We ran PBEsol on HSE06 geometries on Ca on Al's site next to F on O's site in alpha-Al2O3 [R-3c] (charge -1, spin 1/2, about C1 symmetry, nucleus: O with 4 Al at 1.86 to 1.99 Å, 1.88 Å from the atom with the most spin) (remark: this charge is never the stable one) and found that its isotropic ¹⁷O hyperfine coupling a is -103 MHz, its axial ¹⁷O hyperfine coupling b (A∥ = a + 2b) is -5.44 MHz, its quadrupole coupling eQVzz/h of ¹⁷O is 1.98 MHz and its net spin on the atom (in its Voronoi cell) is 0.064 electrons.